Ta2O5 [No. 65] / MACE-MPA-0 (machine-learned potential) (remark: doubtful) / energy relative to the Pmmn structure -0.010 meV/atom